First-principles data

crystal	space group	theory	result
La2O(CN2)2	No. 15	r2SCAN+rVV10	single-particle level of the hole polaron measured from the VBM 1.07 eV; self-trapping energy EST of a hole 0.30 eV
CaNH	I4mm	r2SCAN	single-particle level of the hole polaron measured from the VBM 0.75 eV; self-trapping energy EST of a hole 0.20 eV
cubic hafnium molybdate	No. 198	r2SCAN	single-particle level of the hole polaron measured from the VBM 2.64 eV; self-trapping energy EST of a hole 0.964 eV
monoclinic Ba2BiTaO6	-	r2SCAN	single-particle level of the hole polaron measured from the VBM 1.21 eV; self-trapping energy EST of a hole 0.337 eV
Ga10Ge2O19	No. 1	r2SCAN	single-particle level of the hole polaron measured from the VBM 2.15 eV; self-trapping energy EST of a hole 0.925 eV
RbHf2(AsO4)3	No. 167	r2SCAN	single-particle level of the hole polaron measured from the VBM 2.42 eV; self-trapping energy EST of a hole 0.85 eV
C12F12	No. 176	r2SCAN+rVV10	single-particle level of the hole polaron measured from the VBM 3.32 eV; self-trapping energy EST of a hole 1.206 eV
Sr5Al6O14	Cmc21	r2SCAN	single-particle level of the hole polaron measured from the VBM 2.37 eV; self-trapping energy EST of a hole 1.08 eV; O-centered hole polaron level depth 2.37 eV
Sr2La2O5	No. 64	r2SCAN+rVV10	single-particle level of the hole polaron measured from the VBM 1.32 eV; self-trapping energy EST of a hole 0.388 eV
Ba3Sb2O6	No. 2	r2SCAN	single-particle level of the hole polaron measured from the VBM 1.31 eV; self-trapping energy EST of a hole 0.614 eV
Mg3Si4O10(O2)	No. 9	r2SCAN+rVV10	single-particle level of the hole polaron measured from the VBM 3.32 eV; self-trapping energy EST of a hole 1.703 eV
Al17O21N3	No. 1	r2SCAN	single-particle level of the hole polaron measured from the VBM 2.59 eV; self-trapping energy EST of a hole 1.181 eV